First-principles data

## clean Cu(111) vs. amorphous SiO2 with 4.1 OH/nm², initial uptake of HfCl4 after the inhibitor (dimethylamino)trimethylsilane (100 Pa; a full layer wherever it stays), P_prec = 10 Pa
transition-state theory on optB88-vdW//r2SCAN+rVV10 (no better than guessing on published processes) results
remark: r2SCAN+rVV10 missed its lab check on sticking probabilities; first steps on ideal surfaces, not a film's selectivity; one patch of a glass that a learned potential made; the limits are for a further step that takes 1 s or no time; the slab has a lower form; this approach missed its lab check on selectivity; uptake on SiO2 may be too high
lower limit of log10 of the uptake rate on Cu(111) over that on SiO2 (150 °C): 4.6
lower limit of log10 of the uptake rate on Cu(111) over that on SiO2 (250 °C): 1.6
upper limit of log10 of the uptake rate on Cu(111) over that on SiO2 (150 °C): 12.7
upper limit of log10 of the uptake rate on Cu(111) over that on SiO2 (250 °C): 11.2